F on O's site in amorphous InGaZnO4 (cooled at 3 K/ps), at an O site originally bonded to Ga at 1.85 Å, Zn at 2.03 Å, Zn at 2.07 Å, Zn at 2.09 Å by HSE (remark: a learned potential made the glass; not checked against measurements; one site in one model) => (−/+) level's depth below the conduction band minimum -0.82 eV
Mo(cyclo[CCHCHCHCHCH])(C6H6) adsorbed on Mo(111) by RPBE//rev-vdW-DF2 (remark: the same calculation in rev-vdW-DF2 missed its lab check) => formation energy, ΔE_form, using solid Mo, CH₄ gas and H₂ gas as references 13.67 eV
ZrC [Fm3̄m], interstitial H diffusion, at the highest saddle for diffusion in three dimensions, H next to 4 C and 4 Zr by r²SCAN => H Bader charge -0.25 e, H Bader volume 3.4 Å^3
wurtzite Ga₀.₉₁₇In₀.₀₈₃N, 180° domain wall, (101̄0) wall plane, the zigzag inversion boundary IDB*, one random arrangement of 216 sites by r2SCAN on r2SCAN+rVV10 geometries (remark: not checked against measurements) => σDW 300 mJ/m², mean barrier for uniform one-step translation of the domain wall without kinks or nuclei 566 mJ/m²
cleavage of the Ge–Si bond by aqueous F⁻ in the Ge(SiH₃)₂F-SiH₃ cluster model of SiGe, 3 further explicit waters, etchant at 1 mol/L, direct path with no adduct by ωB97M-V/SMD//B3LYP-D4 (remark: this method missed its lab check; ωB97M-V's barriers for Ge and SiGe are far above those from measured etch rates) => maximum Gibbs energy rise from the reactants or any minimum to a later transition state at 25 °C 146.3 kJ mol⁻¹, common logarithm of the transition-state theory (TST) rate per bond per second in 1 molar etchant at 25 °C -12.8, log_10 of the per-bond second-order Eyring rate constant (M⁻¹ s⁻¹) at 25 °C in the dilute limit -12.8
decomposition of chemisorbed or physisorbed Ti(C₆H₆)(NH₃) to surface-bound Ti(C₆H₆)(NH₂) and H on N/Ti-terminated TiN(100) by harmonic transition-state theory on rev-vdW-DF2 (remark: this method missed its lab check on barriers) => log10 of the rate constant of the forward reaction in s⁻¹ at 200 °C 9.8, log10 of the rate constant of the forward reaction in s⁻¹ at 300 °C 10.2, log10 of the rate constant of the forward reaction in s⁻¹ at 400 °C 10.6, log10 of the backward rate constant in site⁻¹ s⁻¹ at 300 °C and unit coverages 4.7
protolytic ligand substitution of AlCl₃(g) with (CH₃)₂NNH₂(g) that produces Al(CH₃N(CH₃)NH)Cl₂(g) and releases HCl(g) by collision-limit rate theory on r2SCAN-D4//ωB97X-D3(BJ) (remark: the same calculation in ωB97M-V missed its lab check on rates; no saddle was found, and the real rate may be far lower; the pair may be trapped as a complex) => upper bound on log10(k∞/cm³ molecule⁻¹ s⁻¹) at 100 °C -14.5, upper bound on log10(k∞/cm³ molecule⁻¹ s⁻¹) at 200 °C -13.7, upper bound on log10(k∞/cm³ molecule⁻¹ s⁻¹) at 300 °C -13.0, upper bound on log10(k∞/cm³ molecule⁻¹ s⁻¹) at 400 °C -12.6
amorphous Hf2Si2O5N2, reaction Hf-O + HF → Hf-F + H-O of one molecule with one Hf-O bond, at one 1.96 Å bond picked for a low product, with the attacked Hf bonded to 6 O, and the leaving O to 2 Hf at an angle of 147° to the bond, before the molecule comes by r2SCAN+rVV10 (remark: a learned potential made the glass) => Bader charge on the attacked Hf atom 2.64 e, Bader charge q(O) of the leaving atom -1.21 e